Gd3Ag3SiGe2 (space group P-6) by r2SCAN -> formation energy -0.6 eV/atom
SrPtCuAl5 (space group Imm2), (010) surface plane, 14.6 Å thick layer by r2SCAN+D3(BJ)-ATM+SOC -> density of states within about 0.2 eV of the Fermi level 0.294 states/eV per atom
FeSi-type RuSi (space group P213), Br substituting for Ru, 1 in 16 by PBEsol -> substitution energy 5.2 eV
W4Mo3 (space group C2/m), (001) surface, 15.6 Å film by BEEF-vdW -> work function 4.3 eV
Mn2AsSb (space group P-6m2), (11-20) surface plane, 7.5 Å thick layer by PBEsol -> density of states within about 0.2 eV of the Fermi level 0.616 states/eV per atom, spin polarisation near the Fermi level -7.82 %, largest spin moment on one atom 3.171 μB
CaS2O6 (space group R3), sheet, 2 layers by rVV10 -> computed band gap 5.2 eV
Ta3V8Au (space group P3m1), neutral missing tantalum atom (Va_Ta) (next to 1 Au, 3 Ta and 12 V), 36-atom supercell, referenced to the pure elements by PET-OMAD-S (machine-learned potential) -> formation energy 4.5 eV
Hf2Mo3Si4 (space group P21/c) by r2SCAN+SOC -> formation energy -0.7 eV/atom
MoSi2-type Au2Al, (100) surface plane, 8.3 Å thick layer by LDA -> computed band gap 0.0 eV [expt.: bulk Au2Al (phase not stated): band gap 0 eV (metallic, no gap)]
CsCuAs (space group C2/m) by SevenNet-0 (machine-learned potential) -> bulk modulus 16 GPa
Ga2Se2S3 (space group Cm) by HSE06 (remark: doubtful: the cell and its end members may not have kept one structure) -> energy of mixing from Ga2Se5 and Ga2S5 in the I4/m structure -60.85 meV/atom
MgNb2S4 (space group Pnnm), (001) surface plane, 8.4 Å thick layer by r2SCAN+rVV10 -> surface energy 1.8 J/m2
In5P4As (space group R-3m), (11-20) surface plane, 7.7 Å thick layer by HSE06 (remark: doubtful: it includes the strain energy of another functional's geometry) -> surface energy 0.6 J/m2
ScAl4N5 (space group I-4m2), scandium-site erbium (ErSc), 1/5 substitution by r2SCAN (remark: doubtful: the run may have ended in a false, metastable or unconverged electronic or spin state) -> substitution energy 1.5 eV
Pd8AuIn2 (space group Immm), (001) surface plane, 6.0 Å thick layer by HSE06 (remark: doubtful: it includes the strain energy of another functional's geometry) -> surface energy 1.4 J/m2
Hg2Sb2O7 (space group Fd-3m), neutral O vacancy (2-fold site), 44-atom cell, from the pure elements by SevenNet-l3i5+D3(BJ) (machine-learned potential) -> formation energy 3.4 eV
YScAuAg (space group P4mm), (110) surface, 9.7 Å film by PBEsol -> work function 3.4 eV
SrAu3Si2 (space group C2/m), (100) surface, 7.3 Å film by HSE06 (remark: doubtful: it includes the strain energy of another functional's geometry) -> surface energy 0.8 J/m2
KNa2VSe4 (space group I-42m), (100) surface, 3.7 Å film by BEEF-vdW -> ionization potential 5.5 eV
Sc4RhPt2Pd (space group R-3m), platinum-site nickel (NiPt), 1/8 substitution by PBEsol -> substitution energy 1.5 eV
CdSnSb2 (space group I-42d), (110) surface, 4.6 Å film by HISS+SOC -> electron affinity 4.2 eV
In3GaSe3S, gallium-site zinc (ZnGa) in a sheet, 1/4 substitution by WC -> electron affinity 5.4 eV
Ta3W2Mo (space group P2/m), (100) surface plane, 5.6 Å thick layer by r2SCAN -> density of states within about 0.2 eV of the Fermi level 0.911 states/eV per atom
SrAg2GeSi (space group I4mm), (100) surface plane, 4.4 Å thick layer by PBEsol -> surface energy 1.0 J/m2
InGe6Te8 (space group R-3) by HSE06 -> computed band gap 0.0 eV
Sc4Mo4B5C (space group P1) by HSE06 -> volume 14 Å³/atom
RbYTl2Cl6 (space group R3), neutral missing thallium atom (VTl) (site 2 of 2), 30-atom supercell by r2SCAN (remark: doubtful) -> net spin moment of the cell 1 μB
rhombohedral BiFeO3 (space group R3c), Te substituting for Fe, 1 in 8 by PBEsol (remark: doubtful: the moment doesn't fit the electron count, so bands are partly filled on this k-mesh) -> net spin moment of the cell 4.312 μB, largest spin moment on one atom 3.550 μB
Ga8AsSb7 (space group Amm2) by r2SCAN -> lattice constant a 4.303 Å, lattice constant b 17.18 Å, lattice constant c 12.13 Å
Ga-III (space group I4/mmm) by HSE06 -> density of states within about 0.4 eV of the Fermi level 0.350 states/eV per atom
FrLiPo (space group P4/nmm), neutral Fr vacancy, 24-atom cell, from the pure elements by optB86b-vdW (remark: doubtful: it includes the strain energy of another functional's geometry) -> formation energy 2.4 eV
WCr3 (space group Fm-3m), (110) surface, 4.1 Å film by PBEsol -> density of states within about 0.2 eV of the Fermi level 1.252 states/eV per atom